DFT results

r2SCAN-D4//ωB97X-D3(BJ) gives the gas-phase dissociative electron attachment e⁻ + Ta(NtBu)(NEtMe)2 → Ta(NEtMe)2⁻ + NtBu (remark: not checked against measurements; a ground state's spin is unsure) a minimum energy thermochemically required for the reaction at 0 K of 5.83 eV.
rev-vdW-DF2 gives the band of the scissor of NH2 bonded to Mo (one mode per cell) at the reacting site after the step N-MoF5* + NH3 → N-MoF4(NH2)* + HF (earlier: MoF6 binds at N-H and loses F as HF; one surface proton had also moved) on β-Si3N4(0001) with 6.0 NH2 and 6.0 NH per nm² (1.5 nm² cell) (remark: such values missed their lab check in r2SCAN+rVV10; the product may have lower forms) a harmonic frequency of 1479 cm⁻¹.
ωB97M-V/SMD//B3LYP-D4 with 12 explicit outer waters predicts that the acid–base equilibrium [Ru(C3H3O4)(H2O)4]²⁺ ⇌ H⁺ + [Ru(C3H2O4)(H2O)4]⁺ in aqueous medium (ligand, in any protonation state: malonate) (remark: this method missed its lab check; the method's mean absolute error on like measurements is 1.6 log units) has a pKa value at 25 °C of -3.3 and a standard Gibbs free energy of reaction at 25 °C of -18.6 kJ mol⁻¹.
PBE0-D3(BJ)//ωB97X-D3(BJ) gives the gas-phase dissociation SnH3(SMe) → SnH3 + SMe (remark: not checked against measurements) a dissociation energy at 0 K of 2.85 eV.
optB88-vdW on rev-vdW-DF2 geometries predicts that an ordered monolayer of the sulfonic acid C18H38O3S (R-SO3H → RSO3* + ½ H2, R = octadecyl) on bare Ru(0001) (3.17 molecules per nm², 1 per cell) (remark: this kind of calculation missed its lab check; such changes were mostly too negative; noisy by about 0.05 eV) has a ΔWF upon coating of -2.44 eV.
DLPNO-CCSD(T)/CBS//B3LYP-D4 plus ωB97M-V/SMD solvation with no outer waters gives the ligand exchange [WO2(OH)2(H2O)2] + C6H6O3 → [WO2(C6H5O3)(OH)(H2O)] + 2 H2O in water (ligand, in any protonation state: maltolate) (remark: not checked against measurements, and ωB97M-V/SMD's mean absolute error on binding constants is 8.1 log units) a decadic logarithm of Keq at 25 °C of 7.9.
ωB97M-V/C-PCM//B3LYP-D4 with no outer waters predicts that aqueous ligand substitution ([Cu(C2H4NO2)(H2O)] + C2H4NO2⁻ = [Cu(C2H4NO2)2]⁻ + H2O) (ligand, in any protonation state: glycinate) (remark: the same calculation in ωB97M-V/SMD missed its lab check) has a binding constant expressed as log10 K at 25 °C of 7.3.
PBE0-D3(BJ) gives gaseous NbBr3 a dipole moment μ of 0.94 D, a highest occupied molecular orbital energy of -6.30 eV, a calculated ΔE_HOMO-LUMO of 2.71 eV, a vibrational zero-point energy of 5.9 kJ mol⁻¹ and a standard molar entropy S°_m(298 K) of 384 J/(mol K).